DFT results

Crystal, System, Method, Remark, Result
"Ti–Zr pair (neutral atoms, isolated)", "lowest electronic state found, positive if the Zr end is positive", scalar-relativistic r2SCAN, -, dipole moment at a separation of 2 Å 0.07 D
"gaseous Sn2C6H20O2, the dimer of Sn(Me)3(OH)", "from the crystal with space group P21, an ordered model of a disordered crystal", rev-vdW-DF2, -, permanent electric dipole moment (μ) 5.89 D; lowest harmonic frequency 29 cm^-1
gaseous Al(SiCl3)(CH3)Cl, -, ωB97X-D3(BJ), -, net dipole moment 2.59 D
an isolated pair of neutral Al and S atoms, "lowest electronic state found, positive if the S end is positive", scalar-relativistic r2SCAN, -, dipole moment at a separation of 0.125 Å 1.80 D; dipole moment at a separation of 0.15 Å 1.86 D; dipole moment at a separation of 0.2 Å 2.02 D; dipole moment at a separation of 0.25 Å 2.10 D; dipole moment at a separation of 0.3 Å 0.38 D; dipole moment at a separation of 0.35 Å 0.88 D
gaseous InMe2(OiPr), name: isopropoxodimethylindium, ωB97M-V without VV10//ωB97X-D3(BJ), -, net dipole moment 2.23 D
gaseous [BMeCl2]2, -, PBE0-D3(BJ), -, permanent electric dipole moment 0.67 D; energy of the highest occupied molecular orbital -8.94 eV; computed HOMO–LUMO gap 7.56 eV; zero-point vibrational energy (ZPVE) 227.3 kJ mol⁻¹; S°_298 478 J/(mol K); harmonic IR peak position of the most intense band 1036 cm^-1
gaseous SnCl3(OSiH3), -, PBE0-D3(BJ), -, permanent electric dipole moment 0.59 D; energy of the highest occupied molecular orbital -9.15 eV; computed HOMO–LUMO gap 6.24 eV; zero-point vibrational energy (ZPVE) 86.2 kJ mol⁻¹; S°_298 438 J/(mol K); harmonic IR peak position of the most intense band 960 cm^-1
gaseous ZnMe2(NCMe), NCMe: acetonitrile, PBE0-D3(BJ), -, permanent electric dipole moment 5.47 D; energy of the highest occupied molecular orbital -6.48 eV; computed HOMO–LUMO gap 5.93 eV; zero-point vibrational energy (ZPVE) 305.8 kJ mol⁻¹; S°_298 447 J/(mol K); harmonic IR peak position of the most intense band 715 cm^-1
"Al–Fe pair (neutral atoms, isolated)", "lowest electronic state found, positive if the Fe end is positive", scalar-relativistic r2SCAN, -, dipole moment at a separation of 0.15 Å -2.41 D; dipole moment at a separation of 0.2 Å -2.69 D; dipole moment at a separation of 0.25 Å -2.95 D; dipole moment at a separation of 0.3 Å 1.81 D; dipole moment at a separation of 0.35 Å 1.75 D; dipole moment at a separation of 0.4 Å 1.56 D
gaseous Si(CH2tBu)Cl3, name: trichloro(neopentyl)silane, ωB97M-V without VV10//ωB97X-D3(BJ), -, net dipole moment 2.32 D
"S–Kr pair (neutral atoms, isolated)", "lowest electronic state found, positive if the Kr end is positive", scalar-relativistic r2SCAN, -, dipole moment at a separation of 3 Å 0.66 D; dipole moment at a separation of 3.25 Å 0.40 D
gaseous AlCl3(OH2), -, PBE0-D3(BJ), -, permanent electric dipole moment 5.08 D; energy of the highest occupied molecular orbital -8.74 eV; computed HOMO–LUMO gap 7.35 eV; zero-point vibrational energy (ZPVE) 79.9 kJ mol⁻¹; S°_298 375 J/(mol K); harmonic IR peak position of the most intense band 602 cm^-1
gaseous TaCl4(NHMe), name: tetrachloro(methylamido)tantalum, ωB97M-V without VV10//ωB97X-D3(BJ), -, net dipole moment 3.21 D
gaseous MoOCl4, -, ωB97X-D3(BJ), -, net dipole moment 0.01 D
gaseous IrI(CO)2, -, ωB97X-D3(BJ), -, net dipole moment 1.13 D
gaseous SiH3, -, PBE0-D3(BJ), -, permanent electric dipole moment 0.01 D; energy of the highest occupied molecular orbital -6.40 eV; computed HOMO–LUMO gap 3.84 eV; zero-point vibrational energy (ZPVE) 55.4 kJ mol⁻¹; S°_298 217 J/(mol K); harmonic IR peak position of the most intense band 2235 cm^-1
gaseous TiMe2, name: dimethyltitanium, ωB97M-V without VV10//ωB97X-D3(BJ), -, net dipole moment 2.20 D
gaseous WH(SiHCl2)(CO)5, -, ωB97X-D3(BJ), -, net dipole moment 2.88 D
gaseous Al(CH3CH(CH2)CH3)2(CH2CHCH2), -, PBE0-D3(BJ), -, molecular dipole 0.63 D; HOMO level -6.48 eV; computed HOMO-LUMO gap 5.89 eV; zero-point vibrational energy (ZPVE) 820.8 kJ mol⁻¹; absolute entropy at 298 K and standard pressure 540 J/(mol K)
"Cl–Se pair (neutral atoms, isolated)", "lowest electronic state found, positive if the Se end is positive", scalar-relativistic r2SCAN, -, dipole moment at a separation of 0.5 Å -0.22 D; dipole moment at a separation of 0.6 Å -0.43 D; dipole moment at a separation of 0.7 Å -0.26 D; dipole moment at a separation of 0.8 Å -0.21 D; dipole moment at a separation of 0.9 Å -1.02 D; dipole moment at a separation of 1 Å -1.22 D
gaseous Al(iPr-amd)Cl2, "iPr-amd: N,N'-diisopropylacetamidinate", ωB97X-D3(BJ), -, net dipole moment 6.50 D
gaseous PH2Cl, -, PBE0-D3(BJ), -, permanent electric dipole moment 1.44 D; energy of the highest occupied molecular orbital -7.74 eV; computed HOMO–LUMO gap 6.54 eV; zero-point vibrational energy (ZPVE) 48.6 kJ mol⁻¹; S°_298 256 J/(mol K); harmonic IR peak position of the most intense band 518 cm^-1
gaseous Mo(N(CH3)2)Cl4, -, ωB97X-D3(BJ), -, net dipole moment 5.18 D
gaseous CF2I, name: difluoroiodomethyl radical, ωB97M-V without VV10//ωB97X-D3(BJ), -, net dipole moment 0.74 D
gaseous TiF4, -, ωB97X-D3(BJ), -, net dipole moment 0.00 D
gaseous Zr(NMe2), -, PBE0-D3(BJ), a ground state's spin is unsure, permanent electric dipole moment 1.49 D; energy of the highest occupied molecular orbital -4.13 eV; computed HOMO–LUMO gap 2.53 eV; zero-point vibrational energy (ZPVE) 211.8 kJ mol⁻¹; S°_298 328 J/(mol K); harmonic IR peak position of the most intense band 2988 cm^-1
gaseous Sr(acnac)2, acnac: 4-methylamino-3-penten-2-onato, PBE0-D3(BJ), -, permanent electric dipole moment 1.61 D; energy of the highest occupied molecular orbital -5.54 eV; computed HOMO–LUMO gap 4.82 eV; zero-point vibrational energy (ZPVE) 797.8 kJ mol⁻¹; S°_298 647 J/(mol K); harmonic IR peak position of the most intense band 1565 cm^-1
gaseous W(C2Me2)(CO)5, C2Me2: 2-butyne, PBE0-D3(BJ), -, permanent electric dipole moment 4.57 D; energy of the highest occupied molecular orbital -6.07 eV; computed HOMO–LUMO gap 4.40 eV; zero-point vibrational energy (ZPVE) 335.7 kJ mol⁻¹; S°_298 572 J/(mol K); harmonic IR peak position of the most intense band 2056 cm^-1
gaseous SnH2(NH2Me), -, PBE0-D3(BJ), -, permanent electric dipole moment 4.68 D; energy of the highest occupied molecular orbital -5.57 eV; computed HOMO–LUMO gap 4.57 eV; zero-point vibrational energy (ZPVE) 207.4 kJ mol⁻¹; S°_298 333 J/(mol K); harmonic IR peak position of the most intense band 1674 cm^-1
gaseous AlF(OH)2, name: fluorodihydroxoaluminium, ωB97M-V without VV10//ωB97X-D3(BJ), -, net dipole moment 1.86 D
gaseous As(SiH3)3, name: tris(silyl)arsine, ωB97M-V without VV10//ωB97X-D3(BJ), -, net dipole moment 0.11 D
an isolated pair of neutral Al and In atoms, "lowest electronic state found, positive if the In end is positive", scalar-relativistic r2SCAN, -, dipole moment at a separation of 0.2 Å -0.97 D; dipole moment at a separation of 0.25 Å -1.93 D; dipole moment at a separation of 0.3 Å -0.67 D; dipole moment at a separation of 0.35 Å -0.38 D; dipole moment at a separation of 0.4 Å -0.36 D; dipole moment at a separation of 0.45 Å 0.27 D